| Compound | Symmetry | System | Method | Ionization potential [eV] |
|---|---|---|---|---|
| BeBr2 | Ibam | (110) surface, ending in Br over Br and 2 Be, from the bulk band edges | HSE06 | 7.80 |